Computed values

1. YRuZn2 [I4/mmm]: PET-OMAD-S (machine-learned potential) elastic stiffness coefficient c44 63.25 GPa, Poisson's ratio from the Hill-averaged bulk and shear moduli 0.362, longitudinal acoustic velocity (polycrystalline average) 4.523 km/s, aggregate shear-wave velocity V_S 2.103 km/s, elastic-constant Debye temperature T_D 278.1 K
2. Mg2ZnCdSe4 [Cm]: WC hole effective mass (harmonic mean over directions) 0.376 m₀, formation energy referenced to the Cm phases of MgCdSe2 and MgZnSe2 4.804 meV per atom
3. Zr2Ag2AlGa [P-6m2]: SevenNet-l3i5 (machine-learned potential) V/N 18.6 Å³/atom
4. Bi2TlO4F [C2/m]: r2SCAN+D3(BJ)-ATM V/N 14.5 Å³/atom